DFT results

With HSE06 on r2SCAN geometries, we obtain for the nearest metal to an H on metal at an O vacancy holding one H (charge -1; with two electrons trapped on metals) in amorphous InGaZnO$_{4}$ cooled from the melt at 270 K/ps (remark: such values missed their lab check; a learned potential made the glass; most sites may ionize in a larger cell; some sites aren't minima in HSE06; some sites include a lasting rearrangement of the glass; most sites are probably less stable than at charge +1) a mean abs(C_Q) of ⁷¹Ga for 13 sites with Ga as that atom of 22.5 MHz, a ⁷¹Ga QCC magnitude (C_Q), min. of 13 sites where the metal is Ga of 7.9 MHz, a magnitude of the strongest ⁷¹Ga NMR quadrupolar coupling C_Q among 13 such Ga sites of 39.9 MHz, a 1σ variability of the ⁷¹Ga QCC magnitude (C_Q) among 13 Ga sites of 8.0 MHz, a size of the quadrupole coupling C_Q of ⁷¹Ga (mean over the 9 sites where it's bonded to 3 O and 1 H) of 24.4 MHz and a size of the quadrupole coupling C_Q of ⁷¹Ga (mean over the 3 sites where it's bonded to 4 O and 1 H) of 18.6 MHz.